DFT results

Crystal & Space group & Method & Density of states N(E) averaged over approximately EF ± 0.4 eV [states/eV per atom] & Maximum zone-centre phonon frequency ω_max of the modelled cell [cm⁻¹] & Energy of mixing ΔE_mix (reference states: In2PSb and In2PAs, both in space group C2/m) [meV atom⁻¹] \\
\hline
In6P3Sb2As & C2/m & DFT (r2SCAN) & 0.417 & 243.7 & 6.844 \\